1. a single Sn adatom on Pt(100): GGA-PBEsol (remark: the same calculation in r2SCAN+rVV10 missed its lab check on metal adatoms) adsorption energy relative to the free atom (negative = bound) -6.158 eV
2. lone Al adatom on 1.5% biaxially compressed Cu(100): r²SCAN+rVV10 (remark: this method missed its lab check on metal adatoms) adsorption energy relative to the free atom (negative = bound) -3.749 eV
3. P (isolated adatom) on HfO2 (monoclinic, bare (-111) face): GGA-PBEsol (remark: not checked against measurements) adsorption energy relative to the free atom (negative = bound) -2.182 eV
4. single nickel atom on the (100) face of iridium: RPBE (remark: the same calculation in r2SCAN+rVV10 missed its lab check on metal adatoms; functionals disagree on its spin) adsorption energy relative to the free atom (negative = bound) -4.236 eV
5. isolated V adatom on F-passivated Si(111) with one F per top-layer Si atom: HSE06+D3(BJ)//r²SCAN+rVV10 (remark: the same calculation in r2SCAN+rVV10 missed its lab check on metal adatoms; the program warned about an electronic state; an idealized termination) adsorption energy relative to the free atom (negative = bound) -2.090 eV
6. atomic F on a single HfS2 sheet (1T polytype, isolated adatom): r²SCAN+rVV10 (remark: not checked against measurements; may depend on the cell and k-mesh) adsorption energy relative to the free atom (negative = bound) -2.438 eV
7. a single Co adatom on Al(111) with Mg in a quarter of its top layer: RPBE (remark: the same calculation in r2SCAN+rVV10 missed its lab check on metal adatoms; the adatom is metastable, as it's lower once it enters or rearranges the surface; functionals disagree on its spin; the added element's arrangement is assumed) adsorption energy relative to the free atom (negative = bound) -3.331 eV
8. isolated Sb adatom on clean β-Si3N4(0001): r²SCAN+rVV10 (remark: not checked against measurements; the surface is metastable, as it has a lower form) adsorption energy relative to the free atom (negative = bound) -3.072 eV
9. O adatom on clean wz-ZnO(10-10), single-adatom limit: GGA-PBEsol (remark: not checked against measurements) adsorption energy relative to the free atom (negative = bound) -2.377 eV
10. single platinum atom on the (0001) face of hafnium: r²SCAN+rVV10 (remark: this method missed its lab check on metal adatoms; the program warned about an electronic state; the slab's magnetism may be an artefact) adsorption energy relative to the free atom (negative = bound) -7.837 eV
11. a single Co adatom on Ta(110) with Pb in a quarter of its top layer: GGA-PBEsol (remark: the same calculation in r2SCAN+rVV10 missed its lab check on metal adatoms; the adatom is metastable, as it's lower once it enters or rearranges the surface; functionals disagree on its spin; the added element's arrangement is assumed) adsorption energy relative to the free atom (negative = bound) -5.126 eV
12. S_1 on clean NiAl(110): RPBE (remark: not checked against measurements) adsorption energy relative to the free atom (negative = bound) -4.342 eV
13. Nb_1 on clean TiC(100): r²SCAN+rVV10 (remark: this method missed its lab check on metal adatoms) adsorption energy relative to the free atom (negative = bound) -4.439 eV